Mo(110), with half a layer of O in threefold hollows (2×1), surface Mo atom (bonded to 2 O and 10 Mo, and to O of the adsorbate; 1.1 Å below the adsorbate-free surface's top heavy atom) beside intact adsorbed AlMe2(OiPr), coverage 0.89 per nm² by PBEsol ΔSCF on r2SCAN+rVV10 geometries (remark: its lab check passed, but had no case like this; at best metastable, as a reacted form is lower) => EB(Mo 3d5/2) (EF = 0, calibrated to one experimental line) 228.34 eV, Mo 3d5/2 relative binding energy (substrate line set to zero) 0.44 eV
clean amorphous InGaZnO4, C atom (bonded to 2 H and C, and to Ga of the surface) of intact adsorbed (3-dimethylaminopropyl)dimethylindium, coverage 0.86 per nm² by r2SCAN ΔSCF on r2SCAN+rVV10 geometries (remark: not checked against measurements; one small patch, and a learned potential made the glass; partly dissociated, with a bond stretched by over 18%; at best metastable, as a reacted form is lower) => core-level C 1s binding-energy shift (relative to C bonded to 2 H, C and In in gaseous InMe2(dmp)) 0.49 eV, initial-state part of the C 1s shift (relative to C bonded to 2 H, C and In in gaseous InMe2(dmp)) 1.61 eV, final-state (screening) part of the C 1s shift (relative to C bonded to 2 H, C and In in gaseous InMe2(dmp)) -1.12 eV
gas-phase dissociative electron attachment e⁻ + ZnHMe → ZnMe⁻ + H by CCSD(T)//ωB97X-D3(BJ) (remark: not checked against measurements) => Eth (thermochemical, 0 K) 2.55 eV
MoSi2 (I4/mmm), C11b structure, in tension along [101], other stresses relaxed by r2SCAN meta-GGA (remark: past the first instability in r2SCAN) => ε_trans (⊥ load, ⊥ [010]) at ε_axial = +12.5% -1.2 %, ε_trans (⊥ load, ⊥ [010]) at ε_axial = +15% -1.5 %, ε_trans (⊥ load, ⊥ [010]) at ε_axial = +17.5% -1.6 %
the gas-phase reaction WF5(OiPr) → WF5 + OiPr by a collision-limit estimate on CCSD(T)//PBE0-D3(BJ) (remark: not checked against measurements) => log10 of an upper bound on the high-pressure rate constant in s⁻¹ at 200 °C -24.6, log10 of an upper bound on the high-pressure rate constant in s⁻¹ at 300 °C -16.8, log10 of an upper bound on the high-pressure rate constant in s⁻¹ at 400 °C -11.3
reaction Mo(HN(CH3)2)(N(CH3)2)2N* → Mo(N(CH3)2)2N* + HN(CH3)2* on Mo/N-terminated β-Mo2N(001) by rev-vdW-DF2 (remark: this method missed its lab check; only an estimate, as no saddle converged) => activation energy from the adsorbed reactant 1.38 eV
Ru (P63/mmc), randomly distributed C interstitials, 6.2 per 100 lattice sites by r2SCAN on PBEsol geometries => density of states at the Fermi level 0.75 states/(eV atom)
monoclinic ZrO2 (P21/c), complex formed by a Si substitutional on Zr and a F substitutional on O, charge +1, on the O site with 3 Zr at 2.05 to 2.16 Å by r2SCAN meta-GGA (remark: such values missed their lab check) => initial-state chemical shift of the oxygen 1s binding energy for one atom 1.9 Å from the centre of the defect, referenced to the perfect lattice 0.46 eV, initial-state chemical shift of the oxygen 1s binding energy for one atom 2.0 Å from the centre of the defect, referenced to the perfect lattice 0.32 eV, initial-state chemical shift of the oxygen 1s binding energy for one atom 2.1 Å from the centre of the defect, referenced to the perfect lattice 0.18 eV, initial-state chemical shift of the oxygen 1s binding energy for one atom 2.3 Å from the centre of the defect, referenced to the perfect lattice 0.14 eV, initial-state chemical shift of the oxygen 1s binding energy for one atom 2.6 Å from the centre of the defect, referenced to the perfect lattice -0.45 eV, initial-state chemical shift of the oxygen 1s binding energy for one atom 3.0 Å from the centre of the defect, referenced to the perfect lattice 0.64 eV
C substituting for Si at the coincidence interface of tetragonal MoSi2(110) with Si-terminated 3C-SiC(111), most stable site, one solute atom per 0.71 nm², matched at 4:9 surface cells, rotated by 0.1°, SiC strained by -2% and -2.3% by r2SCAN meta-GGA (remark: an idealized interface, with no sites tried inside the SiC; a lower, rearranged form isn't counted) => d_min(C-Si) at the C solute 1.82 Å, d_min(C-Mo) at the C solute 2.16 Å, net atomic charge of the C solute (Bader) -2.11 e, magnetic moment of the C solute (Hirshfeld) 0.00 Bohr magnetons, V_Voronoi of the C solute 13.4 Å3
Σ9 (114)[1-10] symmetric tilt grain boundary in bcc W by PBEsol + SOC + Landauer transport (remark: the same calculation in r2SCAN missed its lab check) => areal resistance 1.60 fΩ m², mean probability of electron backscattering at the interface 56.4 %, specific Landauer conductance (per unit area) 0.3527 ×10¹⁵ S/m²
Ti (P63/mmc), B migration by the interstitial mechanism, in the fastest direction, within the (001) plane, under 1 bar each of B2H6 and H2, as if the solution stayed dilute and no compound formed by RPBE + harmonic transition-state theory on rescaled r2SCAN geometries and vibrations (remark: the same calculation in r2SCAN missed its lab check on diffusivities; beyond the dilute limit, so only a formal value) => common logarithm of the permeability coefficient in atoms per metre per second at 100 °C 16.9, common logarithm of the permeability coefficient in atoms per metre per second at 400 °C 22.0, common logarithm of the permeability coefficient in atoms per metre per second at 800 °C 24.4
reaction Ni(CH2CHCH2)* → Ni* + CH2CHCH2* on Ni-terminated δ-Ni2Si(100) (axes b < a < c) by rev-vdW-DF2 (remark: the saddle has no imaginary mode on a rigid slab) => Ni-C separation at the saddle point for the dissociating bond 2.62 Å, total net Bader charge of the adsorbed species in the TS geometry -0.33 e, ΔZPE‡ (forward) -0.02 eV
ferroelectric o-phase (Pca21) Hf0.5Zr0.5O2 (001) layer between two grounded Ti-terminated TiN (111) contacts, 8 cation planes thick, ordered alloy, rock-salt TiN strained to fit the film, abrupt single-domain model, polarization counted from cubic fluorite, with 1 O removed for each outermost cation at its top interface, polarized toward the top interface by LDA on r2SCAN+rVV10 geometries (remark: the same calculation in HSE06 missed its lab check; a band edge is near the Fermi level in r2SCAN+rVV10, so carriers may spill into the film) => n-type Schottky barrier with polarisation pointing away from the interface 0.66 eV, conduction-band offset from the electrode Fermi level (P toward the interface) 0.19 eV, hole barrier Φh at the interface with negative bound polarization charge 3.30 eV, p-type SBH (polarization into the interface) 3.77 eV
gas-phase fragmentation [TiH4]⁺ (rearranged structure) → H⁺ + TiH3 by ωB97M-V//ωB97X-D3(BJ) (remark: not checked against measurements; unsure, as CCSD(T) disagrees; spin-contaminated) => dissociation energy at 0 K 8.43 eV
theta-Al2O3, Al monovacancy, charge 0, spin 3/2, on the Al site with 4 O at a mean 1.77 Å, about C2 symmetry, nucleus: Al with 4 O at 1.75 to 1.79 Å, 3.4 Å from the atom with the most spin, mean of 2 alike by HSE06 hybrid DFT (remark: the ground state is unsure; the isotropic part lacks core polarization) => smallest-magnitude principal value of the ²⁷Al hyperfine tensor -4.79 MHz, intermediate-magnitude principal component of A(²⁷Al) -5.22 MHz, largest-magnitude principal component of A(²⁷Al) -5.71 MHz
clean GaAs(001)-c(4×4)β, reaction SiH4(g) → SiH3* + H* (dissociative adsorption) at the two atoms of one dimer (bare As and bare As), the dimer is the middle one of its block, 1.28 nm² cell by RPBE//r2SCAN+rVV10 (remark: r2SCAN+rVV10 missed its lab check on barriers) => Ea (relative to the adsorbed state) 1.60 eV, relative energy of the transition state (zero = separated reactants) 1.79 eV, ΔE‡_overall, largest rise from any state to a subsequent one 1.79 eV
missing N atom near the interface of a Si4O5N2 film on Si(001), 2.1 Å into the amorphous Si4O5N2 from interface 1, at a site bonded to 3 Si by HSE06 hybrid DFT (remark: one site in one model) => total spin magnetic moment (q = -1) 0.00 Bohr magnetons, minimum Si–Si distance across the vacancy (q = -1) 2.47 Å
gas-phase reaction GeH3(CF3) → GeH2 + CHF3 by PBE0-D3(BJ) (remark: the same calculation in ωB97M-V missed its lab check) => one-step activation enthalpy at 298 K 244.4 kJ/mol, entropy of activation at 298 K and 1 bar (one step) 11 J/(mol K)
decomposition of surface-bound CH3I to surface-bound CH3 and iodine adatom on Rh(111) by r2SCAN+rVV10//rev-vdW-DF2 (remark: the same calculation in rev-vdW-DF2 missed its lab check; the slab's lower magnetic state isn't used) => activation energy from the adsorbed reactant 0.38 eV, ETS − E(gas-phase reactant) -1.02 eV
Ir(111) with a quarter monolayer of O adsorbed at fcc hollows in a (2×2) pattern, N atom (bonded to 2 C and Si) of intact adsorbed SiMe3(NMe2), coverage 0.98 per nm² by RPBE ΔSCF on r2SCAN+rVV10 geometries (remark: not checked against measurements; at best metastable, as a reacted form is lower) => N 1s core-electron binding energy shift (ΔCEBE) from N with 2 C and one Si as bonded neighbours in an isolated DMATMS molecule, adsorbate-free work function added -0.07 eV
hexagonal La2O3 (P-3m1), interstitial F by DD-RSH-CAM (remark: a lower state may be missing; the guest may have taken a host atom's site; this method missed its lab check) => highest stable charge state 3 e
a free-standing (011) film of 10 cation layers cut from polar orthorhombic (Pca21) HfO2, polar axis c, bare by r2SCAN+rVV10 (remark: not checked against measurements) => total energy of the corresponding bulk phase relative to the bulk m-phase (P21/c) 44.8 meV per cation
splitting of surface-bound SiCl3N(C(CH3)(NCH3))(CH3) into surface-bound SiCl2N(C(CH3)(NCH3))(CH3) and one Cl adatom on the NiSi2(111) slab terminated by silicon by rev-vdW-DF2 (remark: not checked against measurements; a lower, chelated state may have been missed) => ΔE of reaction with adsorbates at infinite separation -1.22 eV
the gas-phase dissociative electron attachment e⁻ + ZrPhCl3 → ZrPhCl2⁻ + Cl by PBE0-D3(BJ)//ωB97X-D3(BJ) (remark: not checked against measurements; a ground state's spin is unsure) => Eth (thermochemical, 0 K) 3.71 eV
ZrAl3-type Pd3Tl (I4/mmm), r2SCAN structure by r2SCAN + SOC => product of bulk resistivity and electron mean free path for current along a, with constant mean free path 36.4 ×10⁻¹⁶ Ω m², ρλ along the c axis at constant λ 42.2 ×10⁻¹⁶ Ω m², ρ0λ from the directionally averaged conductivity in the constant-mean-free-path approximation 38.1 ×10⁻¹⁶ Ω m²
elementary step CNC(CH2)NC* → CH2CNC* + CN* on CoSi(100) with mixed Co/Si termination by r2SCAN+rVV10//rev-vdW-DF2 (remark: the same calculation in rev-vdW-DF2 missed its lab check; the slab's lower magnetic state isn't used) => activation energy from the adsorbed reactant 1.11 eV
gas-phase formation of SnCl3I and HCl from SnCl4 and HI by protonolysis by transition-state theory with Eckart tunneling on PW6B95-D3(BJ)//ωB97X-D3(BJ) (remark: the same calculation in ωB97M-V missed its lab check on rates) => base-10 logarithm of the limiting high-pressure rate constant k∞ in cm³ molecule⁻¹ s⁻¹ at 100 °C -22.4, base-10 logarithm of the limiting high-pressure rate constant k∞ in cm³ molecule⁻¹ s⁻¹ at 200 °C -20.4, base-10 logarithm of the limiting high-pressure rate constant k∞ in cm³ molecule⁻¹ s⁻¹ at 300 °C -19.0, base-10 logarithm of the limiting high-pressure rate constant k∞ in cm³ molecule⁻¹ s⁻¹ at 400 °C -18.0
Si(100)-(2×1) slab fully F-capped at the dimers, one F per dimer atom, etch step F2(g) → F (on a further Si and a further Si) + F (on the site's own Si), with the surface's Si-Si parted (the first reaction of F2 near the Si-Ge back bond of (*Ge)2SiF2; once the site has reacted with 1 F2; Ge in place of three of the site's Si neighbours), 1.18 nm² cell by RPBE//r2SCAN+rVV10 (remark: not checked against measurements) => initial-state adsorption energy E_ads (negative values indicate binding) 0.16 eV, reaction energy with the separated reactants as the zero of energy -5.19 eV
Sn(NH2)3 + F⁺ + 2e⁻ channel in the electron ionization of gas-phase SnF(NH2)3 by PBE0-D3(BJ)//ωB97X-D3(BJ) (remark: not checked against measurements) => Eth (thermochemical, 0 K) 22.26 eV
Cu (Fm-3m), in shear on (110) along [1-10], other stresses relaxed by r2SCAN meta-GGA => minimum acoustic wave modulus ρv_min² (12.2% shear strain) 12.8 GPa
the reaction Al(C2H5)3* → Al(C2H5)2* + C2H5* on Al/Sc-terminated Al3Sc(111) precovered with 16.4 Al per nm², 1.16 nm² cell by r2SCAN+rVV10//rev-vdW-DF2 (remark: the same calculation in rev-vdW-DF2 missed its lab check on clean surfaces' barriers; the surface itself rearranges; an adsorbed state may be short-lived) => activation energy from the adsorbed reactant 0.16 eV
gas-phase dissociation HNEtMe → CH3NHCHCH3 + H, parent molecule: ethylmethylamine by B2GP-PLYP-D3(BJ)//ωB97X-D3(BJ) (remark: not checked against measurements) => BDE at 0 K 3.74 eV